Computed values

crystal; space group; case; functional; remark; E_form [eV]
HfSiC2; P3m1; neutral missing C atom (site 3 of 6), 36-atom cell, from the pure elements; DFT-PBEsol; -; 1.59
MgZn2-type Al2Hf; -; neutral missing Hf atom, 36-atom cell, Al-rich; DFT-r2SCAN; -; 1.54
YSc2N3; P4/mmm; neutral Y-on-Sc antisite (site 3 of 3), 48-atom cell, from the pure elements; PET-OMat-S (machine-learned potential); -; 0.65
Al12MoNbTi2; Pmmm; neutral Al antisite on the Ti site, 32-atom cell, from the pure elements; DFT-PBEsol; -; 2.85
AlGaCu2O4; P-3m1; neutral Ga antisite on the Cu site, 32-atom cell, from the pure elements; DFT-PBEsol; -; 0.28
MoWSe2Te2; P3m1; neutral W antisite on the Mo site, 24-atom cell, from the pure elements; r²SCAN+rVV10; doubtful: it includes the strain energy of another functional's geometry; 0.56
Mg5ZnO6; Amm2; neutral O vacancy (site 5 of 6), 48-atom cell, from the pure elements; DFT-r2SCAN; doubtful: it includes the strain energy of another functional's geometry; 6.03
Al6P3Sb2As; C2; neutral P-on-Sb antisite, 36-atom cell, from the pure elements; PET-OMAD-S (machine-learned potential); -; -1.02
PdNb2S3Se3; -; neutral Nb vacancy (next to 4 S and 3 Se) in a sheet, 27-atom cell, from the pure elements; DFT-r2SCAN; -; 5.93
Pb2Pd3S2; R-3m; neutral missing Pb atom (8-fold site), 28-atom cell, from the pure elements; DFT-PBE; doubtful: it includes the strain energy of another functional's geometry; 1.54
rock salt ScAs; -; neutral As self-interstitial, 32-atom cell, As-rich; DFT-PBEsol; -; 4.03
Si2GeC; P-4m2; neutral Si antisite on the Ge site, 32-atom cell, from the pure elements; optB88-vdW; doubtful: it includes the strain energy of another functional's geometry; -0.37
Gd2O3; Ia-3; neutral Li in an interstitial position, 40-atom cell, Gd-rich; DFT-PBE; -; 0.83
Sn4Ge5Si5; P1; neutral Sn-on-Ge antisite (site 3 of 5), 28-atom cell, from the pure elements; MACE-MPA-0 (machine-learned potential); -; 0.09
WP; P-6m2; neutral W vacancy, 36-atom cell, P-rich; DFT-PBEsol; -; 0.13
Zn2Pb6S3Se5; Pm; neutral Se antisite on the S site (next to 3 Zn), 32-atom cell, from the pure elements; DFT-PBEsol; -; -0.03
BiSnSbTe4; -; neutral missing Te atom (next to 3 Sb and 3 Sn) in a sheet, 28-atom cell, from the pure elements; PBE+D3; doubtful: it includes the strain energy of another functional's geometry; 1.99
GeSi5; P3m1; neutral missing Ge atom (site 2 of 2), 48-atom cell, Si-rich; revPBE; doubtful: it includes the strain energy of another functional's geometry; 3.31
Al3InSc2N6; Amm2; neutral missing N atom (site 5 of 6), 24-atom cell, from the pure elements; MACE-MPA-0 (machine-learned potential); -; 2.34
Hg2AsI; R3m; neutral missing I atom, 28-atom cell, from the pure elements; DFT-PBE; -; 1.86
w-BN; P6_3mc; neutral missing N atom, 48-atom cell, B-rich; PET-OMat-S (machine-learned potential); -; 2.82
TiSiC2; P3m1; neutral missing C atom (site 8 of 8), 48-atom cell, from the pure elements; LAK; doubtful: it includes the strain energy of another functional's geometry; 1.75
Ti2SiGe; P2/m; neutral missing Ge atom, 24-atom cell, from the pure elements; DFT-PBEsol; doubtful: it includes the strain energy of another functional's geometry; 2.07
Hf2TiC2N; I4mm; neutral missing C atom (next to 5 Hf and 1 Ti), 30-atom cell, from the pure elements; DFT-PBEsol; -; 1.23
Al4TaTi; Imma; neutral missing Al atom (site 1 of 4), 24-atom cell, from the pure elements; MACE-MPA-0 (machine-learned potential); -; 2.13
TaNbS4; P63/mmc; neutral S vacancy (next to 3 Ta), 36-atom cell, from the pure elements; PBE+D3(BJ); -; 3.22
Sn4S7Se; Pm; neutral S vacancy (site 6 of 7), 24-atom cell, from the pure elements; PET-OMat-S+D3(BJ) (machine-learned potential); -; 1.85
Ti3ZrN4; Pm-3m; neutral missing Zr atom, 32-atom cell, from the pure elements; DFT-PBEsol; -; 3.97
In4PAs3; P3m1; neutral In antisite on the As site (site 1 of 3), 32-atom cell, from the pure elements; MACE-MPA-0 (machine-learned potential); -; 1.49
NiCo3GeSi3; R3; neutral missing Ni atom, 32-atom cell, from the pure elements; SevenNet-l3i5 (machine-learned potential); -; 0.92
SnAgLi2; F-43m; neutral missing Li atom (next to 4 Ag and 4 Li), 32-atom cell, from the pure elements; PET-OMat-S (machine-learned potential); -; 1.11
MoTiS2Se2; P3m1; neutral missing Mo atom, 24-atom cell, from the pure elements; r²SCAN+rVV10; doubtful: it includes the strain energy of another functional's geometry; 5.63